When SnS (I-4) is calculated with G0W0 with spin-orbit coupling, the calculated band gap E$_g$ is 1.83 eV. Measurements on SnS (orthorhombic, Pnma) find a band gap of 1.09 eV (300 K, direct).
We ran r2SCAN+rVV10 on CsNb13Bi2 (P4/nmm) (no spin) and found that its calculated band gap E$_g$ is 0.00 eV.
We ran HSE06 on zinc blende ZnS (F$\bar{4}$3m) and found that its calculated band gap E$_g$ is 3.37 eV. In experiments on it, the band gap is 3.8 eV (zincblende, direct).
When Hf$_2$ZnSrO$_6$ (R$\bar{3}$) is calculated with HSE06, the calculated band gap E$_g$ is 5.73 eV.
When Ni$_9$Ba$_2$B$_6$ (R$\bar{3}$m) is calculated with r²SCAN, the calculated band gap E$_g$ is 0.00 eV.
When Ba$_2$(O$_2$)$_2$·H$_2$O (Fmm2) is calculated with HSE06, the calculated band gap E$_g$ is 4.29 eV.
We ran DD-r2SCANH with spin-orbit coupling on MoTe$_6$O$_6$F$_{30}$ (P$\bar{1}$) and found that its calculated band gap E$_g$ is 6.62 eV.
We ran HSE06 on CaHfB$_2$O$_6$ (R$\bar{3}$) and found that its calculated band gap E$_g$ is 6.99 eV.
We ran HSE06 on 27H-SiC (P3m1) and found that its calculated band gap E$_g$ is 2.04 eV. As measured, SiC (6H) has a band gap of 3.0 eV (approximate value).
We ran r²SCAN on Sc2Rh3Pb2 (I4/mmm) and found that its calculated band gap E$_g$ is 0.00 eV.
We ran HSE06 on alpha-AlNaO$_2$ and found that its calculated band gap E$_g$ is 6.86 eV.
When W$_9$TeO$_{30}$ (P2$_1$/m) (no spin) is calculated with HSE06, the calculated band gap E$_g$ is 2.22 eV.